Computed values

- WIr2Rh (space group No. 38), neutral vacant tungsten site (Va_W) (site 1 of 2), pure-element reservoirs, 32-atom supercell: DFT (PBEsol) energy of formation 3.10 eV
- TaNb3Co6Cu2 (space group No. 8), neutral oxygen in an interstitial position (O_i), pure-element reservoirs, 36-atom supercell: DFT (PBEsol) energy of formation -2.46 eV
- InGaPSb (space group I212121), neutral P-on-Ga antisite, 32-atom cell, from the pure elements: DFT (r2SCAN) energy of formation 2.35 eV
- TiFePd4 (space group Cmmm), neutral Pd vacancy (site 1 of 2), 36-atom cell, from the pure elements: r²SCAN+rVV10 (remark: doubtful: it includes the strain energy of another functional's geometry) energy of formation 2.13 eV